{"compound": "Hf4AlN4", "space_group": "I4/m", "method": "MACE-MPA-0 (machine-learned potential)", "lowest optical phonon frequency at Γ (imaginary shown as negative) [cm^-1]": 82.31}
{"compound": "CaRbCsH4", "space_group": "I4mm", "system": "[100]–[001] shear strain: +1.5%", "method": "r²SCAN", "lowest optical phonon frequency at Γ (imaginary shown as negative) [cm^-1]": 53.76, "average high-frequency dielectric constant": 2.907, "mean long-wavelength refractive index": 1.705}
{"compound": "TiIrRhSn", "space_group": "I-4m2", "method": "SevenNet-0 (machine-learned potential)", "lowest optical phonon frequency at Γ (imaginary shown as negative) [cm^-1]": 55.66}
{"compound": "YbOCl", "space_group": "R-3m", "system": "at 6 GPa", "method": "r2SCAN+D3(BJ)", "lowest optical phonon frequency at Γ (imaginary shown as negative) [cm^-1]": 84.53}
{"compound": "Ni2WTi3", "space_group": "P4/mmm", "method": "MACE-MPA-0 (machine-learned potential)", "lowest optical phonon frequency at Γ (imaginary shown as negative) [cm^-1]": 74.78}
{"compound": "SnHfZn2O6", "space_group": "R3", "method": "SevenNet-0+D3(BJ) (machine-learned potential)", "lowest optical phonon frequency at Γ (imaginary shown as negative) [cm^-1]": 105.1}
{"compound": "VZn", "space_group": "P21/m", "method": "HSE", "lowest optical phonon frequency at Γ (imaginary shown as negative) [cm^-1]": 56.05}
{"compound": "Hf2GeN4", "space_group": "I-42d", "system": "uniaxial [001] strain of -1.2%", "method": "GGA-PBEsol", "lowest optical phonon frequency at Γ (imaginary shown as negative) [cm^-1]": 79.28, "average high-frequency dielectric constant": 7.836, "mean long-wavelength refractive index": 2.799, "refractive index difference ne − no": 0.104}